Computed values

Ca8N2Sb2TeSe [Amm2] by r²SCAN → hole effective mass (harmonic mean over directions) 0.319 m0
ordered Mg<sub>0.75</sub>Hg<sub>0.25</sub>S [P-43m] by GAM (remark: without LO-TO splitting) → highest phonon wavenumber at q = 0 (without LO–TO splitting) 315 1/cm
Ag2SiS2Te [Imm2] by SCAN (remark: doubtful: it includes the strain energy of another functional's geometry) → formation energy per atom -0.32 eV per atom
FeCuB<sub>2</sub> [Imm2] by r²SCAN → formation energy per atom 0.34 eV per atom
Mo<sub>2</sub>Co<sub>3</sub>Ag [P-6m2], with the lattice vectors of Mo<sub>2</sub>Co<sub>3</sub>Ni by AM05 (remark: doubtful: the cells may be in different spin or electronic states, so their differences needn't come from the stated change) → magnetization M 0.10 Bohr magnetons per atom
Rb<sub>2</sub>NaInF<sub>6</sub> [I4/m] by revPBE0 (remark: doubtful) → lowest q = 0 optical phonon frequency ν<sub>opt</sub> (minus sign if imaginary) 25.66 1/cm
VWSe<sub>3</sub>Te [P3m1] by r2SCAN+D3(BJ) (remark: without LO-TO splitting) → highest phonon wavenumber at q = 0 (without LO–TO splitting) 351 1/cm
InBiO<sub>4</sub> [P2/c], biaxially strained by -1.5% in the (001) plane by PET-OMAD-S (machine-learned potential) → energy relative to the unstrained structure 3.962 meV/atom, mean biaxial stress (tension positive) -3.346 GPa